Calculated properties

formula, space group, case, theory, remark, vacuum work function [eV]
tetragonal TaNbN, P4/nmm, "(100) surface, 7.8-Å-thick slab", DFT (PBE), -, 3.63
TaGa₂Al, -, "thin (100)-oriented layer, thickness ≈ 8 Å, Sn substituted for the outermost Al", optB86b-vdW, -, 4.46
1T-TiSe₂, P3̄m1, "2D form, number of layers: 1", r2SCAN+D3(BJ), doubtful, 5.40
hexagonal NbCo₃, P6₃/mmc, "(0001) surface, 4.1-Å-thick slab", DFT (PBE), -, 4.64
Li2MnCoAs2, P-4m2, "(001) surface, 6.2 Å film", DFT (PBE), doubtful, 2.94
monoclinic ordered RuGe₀.₅Si₀.₅, P2₁, "(100) surface, 14.4-Å-thick slab", r2SCAN meta-GGA, -, 4.59
hexagonal MgB₂, -, "(112̄0) surface, 7.6-Å-thick slab", vdW-DF-cx, -, 4.27
Al2Cu, -, "(110) film, about 12 Å thick, with Pt for the outermost Al", DFT (PBE), -, 4.71
tetragonal V₂MnFe, P4/mmm, "(110) surface, 4.0-Å-thick slab", DFT (PBEsol), -, 4.72
monoclinic RuPdSi₂, P2₁, "(001) surface, 14.2-Å-thick slab", DFT (PBEsol), -, 4.75
HfZrSn₂Se₈, -, 2D form, DFT (PBEsol), doubtful, 5.81
MoPt2-type VNi₂, -, "(001) surface, 18.8-Å-thick slab", DFT (PBE), -, 4.51
purple plague (AuAl₂), -, "(110) surface, 4.3-Å-thick slab", DFT (PBE), -, 4.47
L12 Fe3Pd, Pm-3m, "(111) surface, 8.6 Å film", r2SCAN meta-GGA, -, 4.75
Ta₂Sn₄S₁₀TeSe, -, 2D form, DFT (PBEsol), doubtful, 5.56
trigonal ZrSeTe, P3m1, "2D form, thickness of 3 layers", WC, doubtful, 4.97